Simulation summary

nickel manganese aluminum oxide (NiMnAl₂O₆) (R3)
functional: r2SCAN+U
shear modulus: 136 GPa
Young's modulus: 342 GPa

Pd₃S₄Cl₂ (C2/m)
functional: r2SCAN+rVV10, harmonic
lowest optical phonon at Γ (negative if imaginary) by r2SCAN: 41 cm⁻¹
highest phonon at Γ without the LO shift by r2SCAN: 442 cm⁻¹
lowest phonon among the waves that double the cell (negative if imaginary) by r2SCAN: 13 cm⁻¹
most imaginary phonon (negative, or 0 if there is none) by r2SCAN: 0 cm⁻¹
top of the phonon spectrum by r2SCAN: 446 cm⁻¹
mean phonon frequency by r2SCAN: 220 cm⁻¹

Mn-Ni-Pd compound Mn₂NiPd₇ (Cmmm)
functional: PBE
largest atomic moment: 3.87 μB
magnetisation: 0.82 T
size of the spin polarisation at Fermi level: 28 %
lead of parallel spins over the best other order: 9 meV per magnetic atom

HgSi₂S₅ (I4̄)
functional: PBE
density: 1.91 g/cm³
energy above competing phases: 13 meV/atom
cohesive energy: 3.61 eV/atom

lithium niobate (Cmme)
functional: r2SCAN
density: 2.66 g/cm³
energy above competing phases: 166 meV/atom
cohesive energy: 5.94 eV/atom
measured: LiNbO3 (trigonal, R3c): density 4.64 g/cm³ (X-ray density)

silver manganese fluoride (AgMnF₃) (R3̄), start: HSE06
functional: G0W0 from HSE06
band gap by G0W0 from HSE06: 4.65 eV
least direct gap within one spin by G0W0 from HSE06: 4.65 eV
splitting of the conduction edge between the spins by G0W0 from HSE06: 0.29 eV
splitting of the valence edge between the spins by G0W0 from HSE06: 1.15 eV

cesium lithium beryllium telluride (CsLiBeTe₂) (Cmme)
functional: r2SCAN+rVV10
net magnetic moment: 0.00 μB per atom

TeO3 (R-3c)
functional: r2SCAN+D4
density: 6.40 g/cm³
energy above competing phases: -70 meV/atom
measured: density 5.07 g/cm³